Computed values

## KLuCu₃Ni₃(P₂O₇)₄ [No. 3]
r2SCAN+U results
magnetization M: 0.0 μB/atom

## sodium bismuth sulfide [No. 227]
r²SCAN results
magnetization M: 0.0 μB/atom

## Ni₆ZnGa₃ [No. 11]
r²SCAN results
magnetization M: 0.0 μB/atom

## TiTaB3 [Cmcm]
GGA-PBEsol results
magnetization M: 0.0 μB/atom

## InGa₅O₃N₄ [No. 194]
HSE results
magnetization M: 0.0 μB/atom

## HgPtS2 [P21/c]
r²SCAN results
magnetization M: 0.0 μB/atom

## TeSe₂O₆ [No. 14]
HSE results
magnetization M: 0.0 μB/atom

## Sc₁₀Zr₅Ru₁₀Ag₉Si [No. 79]
GGA-PBEsol results
magnetization M: 0.0 μB/atom

## GaAsSe [No. 166]
r²SCAN results
magnetization M: 0.0 μB/atom

## Cd₅Fe₆O₁₄ [No. 36]
r²SCAN results
magnetization M: 0.0 μB/atom

## KBaSrLaTi₄O₁₂ [No. 25]
HSE results
magnetization M: 0.0 μB/atom

## CuZr2N2S2 [P2/m]
r²SCAN results
magnetization M: 0.0 μB/atom

## Nd₂Ni₂Sn [No. 71]
GGA-PBEsol results
remark: 4f moments left out
magnetization M: 0.0 μB/atom

## KNb₁₃O₃₃ [No. 1]
r²SCAN results
magnetization M: 0.0 μB/atom

## RbBe₂I₅ [No. 157]
r2SCAN+rVV10 results
magnetization M: 0.0 μB/atom

## VRu₃Ir₃ [No. 176]
r²SCAN results
magnetization M: 0.0 μB/atom

## Zr₅CN₄ [No. 12]
r²SCAN results
magnetization M: 0.0 μB/atom

## K8Sr8BiV7O32 [P1]
r²SCAN results
magnetization M: 0.0 μB/atom

## Hf₄NbC₄N [No. 8]
r²SCAN results
magnetization M: 0.0 μB/atom

## MgSi₈As₁₀ [No. 12]
r2SCAN+rVV10 results
magnetization M: 0.0 μB/atom

## CsPd₆Ir₃Te₁₈ [No. 162]
r2SCAN+rVV10 results
magnetization M: 0.0 μB/atom

## CrMoO₄ [No. 109]
r2SCAN+U results
magnetization M: 0.7 μB/atom

## Mo₅N₆ [No. 193]
DFT-LDA results
magnetization M: 0.0 μB/atom

## silicon carbide [No. 156]
r²SCAN results
magnetization M: 0.0 μB/atom

## Ca2AlTaO6 [R-3]
r²SCAN results
magnetization M: 0.0 μB/atom

## K₂AcF₅ [No. 63]
r²SCAN results
magnetization M: 0.0 μB/atom

## TlSbO₃ [No. 160]
r2SCAN+rVV10 results
magnetization M: 0.0 μB/atom

## NdAsSe [No. 11]
r2SCAN+rVV10 results
remark: 4f moments left out
magnetization M: 0.0 μB/atom

## CuTe [R3m]
r2SCAN+rVV10 results
magnetization M: 0.0 μB/atom

## Na₂LiCN₂ [No. 129]
r2SCAN+rVV10 results
magnetization M: 0.0 μB/atom

## BaIrGeO [No. 129]
r2SCAN+rVV10 results
magnetization M: 0.0 μB/atom

## Tl₂₃Cu₈MoIBr₄₇ [No. 1]
r2SCAN+U+rVV10 results
remark: the magnetic order is undecided
magnetization M: 0.0 μB/atom